[DFT (r2SCAN)] NbVAs2Te2 (space group C2/c): average distance between Nb and its 9 nearest neighbours = 2.822 Å, average distance between V and its 9 nearest neighbours = 2.818 Å